{"compound": "monoclinic CdSO₄·H₂O", "space_group": "P2₁/c", "system": "O vacancy, 4e site (0.28, 0.1, 0.23)", "method": "DD-RSH-CAM", "remark": "further charges may be stable", "ε(2+/0) − E_v [eV]": 4.36, "E_c − ε(2+/0) [eV]": 3.96}